Calculated properties

Crystal	Symmetry	System	Method	Remark	Result
fluorinated β-Ga2O3 (010) surface with an F coverage of 11.6 nm⁻²	-	ligand transfer F* + CCl4 → Cl* + CFCl3, which hands Cl to a top Ga atom (originally bonded to 3 F and 2 O), 1.37 nm² surface cell	RPBE//r²SCAN+rVV10	not checked against measurements; the surface is metastable, as it has a lower form	energy of the lowest-energy bound state located relative to the separated reactants 0.11 eV
substitutional Ti on Al sites at the Al3Sc(111)/TaN(0001) interface (WC-type TaN, Ta-terminated)	-	interfacial solute density of one atom per 0.87 nm², 1:4 surface cells in coincidence at 0°, TaN side strained by -1.6% and -1.6%	DFT-PBEsol	the same calculation in r2SCAN missed its lab check; an idealized interface, with no sites tried inside the TaN; the conductor would break within itself first	Rice-Wang change in work of separation per solute atom, solute on the TaN fracture surface (negative if embrittling) 0.92 eV
amorphous In-Ga-Zn oxide (In:Ga:Zn = 3:2:1)	-	Zn atom (bonded to 4 O; 3.68 Å from the defect) at an O vacancy with one H 6.8 Å away (charge +1; as H on metal; the missing O was bonded to 2 In, 1 Ga and 1 Zn; the metals nearest to the vacant site are Zn at 1.9 Å, In at 1.9 Å, Ga at 2.3 Å, In at 2.5 Å and In at 3.4 Å)	DFT-r2SCAN	such values missed their lab check; a learned potential made the glass; includes a lasting rearrangement of the glass	C_Q(⁶⁷Zn) 20.2 MHz; EFG asymmetry parameter η 0.76
gas-phase formation of WH2(O)2 and SiH3Cl from WH(O)2Cl and SiH4 via ligand exchange	-	-	CCSD(T)//ωB97X-D3(BJ)	not checked against measurements	ΔH_rxn at 298 K 69.0 kJ mol⁻¹
amorphous HfO2 between TaN(001) electrodes with 4.8 more O per nm²	-	O atom (bonded to 1 Al at 1.78 Å and 2 Hf at 2.03 to 2.15 Å; bonded to the added Al; 1.7 Å into the amorphous HfO2 from the electrode's outer plane) at Al on Ta's site (in the electrode's outer plane) in a stack	r²SCAN ΔSCF	atoms' shifts narrowly missed their lab check; one small model of the interface; the stack has a lower, rebuilt form	change in the same atom's O 1s binding energy on introducing the defect 0.07 eV
zinc-blende Ge0.5Si0.5	-	W atom occupying a Ge lattice site (WGe), modeled as ordered, q = -2 defects at 1E20/cm³, no phonon scattering by electrons or holes	PBEsol (partly with r²SCAN force constants) + T-matrix and Boltzmann transport	the same calculation in r2SCAN missed its lab check on dopants that give free carriers; from a small supercell, whose images affect the defect strongly; the real, disordered material conducts heat much less well	lattice thermal conductivity κ_L at 200 K 52.4 W m-1 K-1; lattice thermal conductivity κ_L at 400 K 30.8 W m-1 K-1; lattice thermal conductivity κ_L at 600 K 22.9 W m-1 K-1
indium gallium zinc oxide	R3m	As atom occupying an O lattice site (AsO), 1 × 10²⁰ cm⁻³ defects of charge -1 on oxygen sites surrounded by 1 Ga and 3 Zn, ordered structural model, phonon scattering by carriers ignored, mean over crystal directions	r²SCAN + T-matrix and Boltzmann transport	this method missed its lab check on dopants that give free carriers; the defect's scattering is probably a little low; the change in the bonds probably reaches beyond the atoms calculated; the real, disordered material conducts heat much less well	k_L (T = 300 K, boundary scattering length 20 nm) 4.59 W m-1 K-1; k_L (T = 300 K, boundary scattering length 100 nm) 7.22 W m-1 K-1; k_L (T = 300 K, boundary scattering length 1000 nm) 11.5 W m-1 K-1
dissociation of adsorbed CH3OH into CH2OH* and H* on Al-terminated NiAl(100)	-	-	r²SCAN+rVV10//rev-vdW-DF2	not checked against measurements	ΔE_rxn (species adsorbed separately) -0.72 eV
dissociation of adsorbed Si3H8 into adsorbed SiH3SiH2SiH2 and adsorbed H on Ni-terminated δ-Ni2Si(100), axes ordered b < a < c, at a PF3 precoverage of 2.9 nm⁻²	-	surface cell area 1.05 nm²	RPBE//rev-vdW-DF2	not checked against measurements; the layer rearranges into a higher form than its reference, and a lower one may exist; an adsorbate has partly split; it may split as it lands	ΔE_rxn (species adsorbed separately) -0.27 eV
gaseous Cu(OH)	-	name: hydroxocopper	G0W0@ωB97X-D3(BJ)//ωB97X-D3(BJ)	not checked against measurements	negative of the energy of occupied level 1 relative to vacuum, counted from the highest, degenerate levels grouped 9.3 eV; negative of the energy of occupied level 2 relative to vacuum, counted from the highest, degenerate levels grouped 9.3 eV; negative of the energy of occupied level 3 relative to vacuum, counted from the highest, degenerate levels grouped 10.4 eV; negative of the energy of occupied level 4 relative to vacuum, counted from the highest, degenerate levels grouped 10.8 eV; negative of the energy of occupied level 5 relative to vacuum, counted from the highest, degenerate levels grouped 11.5 eV; negative of the energy of occupied level 6 relative to vacuum, counted from the highest, degenerate levels grouped 11.6 eV
corundum (aluminium oxide)	-	La–La complex (LaAl–LaAl), charge -1, spin 1/2, about C1 symmetry, nucleus: Al with 6 O at 1.81 to 1.99 Å, 3.86 Å from the atom with the most spin	r²SCAN on HSE06 geometries	-	²⁷Al quadrupolar coupling constant -5.20 MHz; Voronoi atomic spin population ρ 0.009 electrons
unsupported 8-cation-layer Hf0.5Zr0.5O2 (110) slab cleaved from the monoclinic P21/c phase	-	alternating planes of hafnium and zirconium, oxygen atoms added as peroxide, 3 on each face per 38 Å² cell	r²SCAN+rVV10	not checked against measurements; rough	E(triplet) − E(singlet) 3.2 eV